Computed values

crystal, system, theory, remark, "core-level N 1s binding energy (from the Fermi level, calibrated to one measured line) [eV]"
0.25 ML O(hcp)/Ru(0001)-(2×2), "N atom (bonded to 2 C and Zr; one of 2 alike) of intact adsorbed ZrCp(NMe2)3, surface concentration Γ = 0.99 nm⁻²", RPBE ΔSCF on r²SCAN+rVV10 geometries, "its lab check passed, but had no case like this; the hole is probably overscreened in this small cell", 397.67